Computed values

Formula  Symmetry  System  Functional  Remark  Result  lab value
AgAu2Sn  Cmc21  -  HSE12s  doubtful: it relaxed to a cell whose proportions differ from the given one's by over 8%  mean density of states in a window of roughly ±0.4 eV centred on EF 0.239 states/eV per atom  -
Nb2ScB4  Immm  (010)-oriented surface, t_film = 8.4 Å  vdW-DF3-opt2  -  vacuum work function 4.45 eV  -
TiPt2Al4  R-3m  -  PET-OMat-S (machine-learned potential)  -  incompressibility 140 GPa  -
barium orthovanadate  R-3m  vanadium-site Ge (Ge_V), 1 in every 8 substituted  r2SCAN  -  lattice parameter a 5.802 Å; c-axis length 21.32 Å; average distance from the dopant site to its 4 nearest neighbors 1.754 Å; relative change in volume per atom 0.347 %  -
AgK4Cl5  I4  -  HSE06  -  lattice parameter a 9.736 Å; c-axis length 6.317 Å; D_calc 2.449 g/cm3; avg. NN distance rNN 2.909 Å; shortest interatomic contact 2.683 Å  -
AgAu  P-3m1  neutral interstitial He atom (He_i), 36 atoms/cell  PBEsol  doubtful  mean density of states in a window of roughly ±0.4 eV centred on EF 0.324 states/eV per atom  -
WAgCu  -  (100) film, about 11 Å thick, with Au for the outermost Ag  HSE06  -  vacuum work function 4.56 eV  -
TiV2Si6  C222  (001) surface, 6.4 Å film  r2SCAN+D3(BJ)-ATM  -  surface energy per unit area 2.42 J m-2  -
orthorhombic FeLuO3  Pnma  (100)-oriented surface, t_film = 11.0 Å  HSE12s  -  calculated bandgap energy 3.43 eV  bulk FeLuO3 (orthorhombic perovskite, Pnma): optical gap 2.06 eV (powder, direct-transition Tauc fit, UV-vis absorbance)
CdTlSbCl6  P312  (11-20)-oriented surface, t_film = 3.4 Å  HSE06  -  calculated minimum direct energy gap 3.238 eV  -
Ga3Al5As8  Pm  neutral As vacancy (site 3 of 8), 32-atom cell  CAM-B3LYP  -  calculated energy gap between occupied and unoccupied states 1.879 eV; net magnetic moment of the simulation cell (spin only) 1 Bohr magnetons; largest atomic spin magnetic moment 0.127 Bohr magnetons  -
Zn7Sc6  R-3m  -  r2SCAN  -  mean density of states in a window of roughly ±0.4 eV centred on EF 0.958 states/eV per atom  -